DFT results

| crystal | space group | case | functional | remark | result |
|---|---|---|---|---|---|
| tetragonal Ba2HfRuO6 | P4/mmm | - | r2SCAN | not the ground state | DOS within ~0.4 eV of E_F 0.193 states/eV per atom; spin polarisation near the Fermi level -71.59 %; maximum local spin moment 1.530 μ_B |
| orthorhombic NbV3O8 | Pmm2 | point defect N_O (site 1 of 6), x_N = 12.5% | PBEsol | - | DOS within ~0.4 eV of E_F 0.351 states/eV per atom; spin polarisation near the Fermi level 19.60 %; total magnetic moment per cell 0.752 μ_B; maximum local spin moment 0.451 μ_B |
| Ca2CuO2Br2 | - | free-standing 2D crystal | optB88-vdW | doubtful | DOS within ~0.4 eV of E_F 0.112 states/eV per atom |
| monoclinic HfCoNiSi2 | C2/m | point defect V_Si^{0} (next to 1 Co, 3 Ni and 1 Si), calculated in a cell of 30 atoms | vdW-DF-cx | - | DOS within ~0.4 eV of E_F 0.642 states/eV per atom |
| hexagonal TiMoS4 | P-6m2 | point defect Cr_Mo, site fraction 1/4 | GFN1-xTB (tight binding) | doubtful: it relaxed to a cell whose proportions differ from the given one's by over 8% | DOS within ~0.4 eV of E_F 0.476 states/eV per atom |
| tetragonal LaCu2Si2 | I4/mmm | point defect Zn_Cu, site fraction 1/10 | r2SCAN | - | DOS within ~0.4 eV of E_F 0.228 states/eV per atom |
| Ru | Fm-3m | - | r2SCAN | - | DOS within ~0.4 eV of E_F 0.991 states/eV per atom |
| hexagonal MoHfS4 | P-6m2 | point defect Bi_S (next to 3 Mo), x_Bi = 25% | PBE | - | DOS within ~0.4 eV of E_F 0.565 states/eV per atom |
| orthorhombic ThFe2CSi | Cmcm | point defect V_Si^{0}, calculated in a cell of 30 atoms | PBEsol | doubtful | DOS within ~0.4 eV of E_F 0.789 states/eV per atom; spin polarisation near the Fermi level -5.61 %; total magnetic moment per cell 3.5 μ_B; maximum local spin moment 1.066 μ_B |
| monoclinic Zr2CN | Pm | point defect Cl_C (site 2 of 4), x_Cl = 25% | WC | - | DOS within ~0.4 eV of E_F 0.353 states/eV per atom |
| TiNbSi4 | F222 | W substituting for Nb, 1 in 6 | LDA | - | DOS within ~0.4 eV of E_F 0.295 states/eV per atom |
| HfTiN2 | P4/nmm | C substituting for N (next to 5 Hf and 1 Ti), 25% C | PBE | - | DOS within ~0.4 eV of E_F 0.356 states/eV per atom |
| rhombohedral Ta3Nb2C5 | R-3m | - | PBE | - | DOS within ~0.4 eV of E_F 0.336 states/eV per atom |
| Zr2AlN | P63/mmc | - | r2SCAN | - | DOS within ~0.4 eV of E_F 0.361 states/eV per atom |
| monoclinic Si3CGe2 | Cm | point defect Ge_C^{0}, calculated in a cell of 30 atoms | GFN1-xTB (tight binding) | - | DOS within ~0.4 eV of E_F 0.082 states/eV per atom |
| diamond cubic Sn | - | point defect F_i^{0}, calculated in a cell of 32 atoms | r2SCAN+D3(BJ)-ATM | - | DOS within ~0.4 eV of E_F 0.105 states/eV per atom |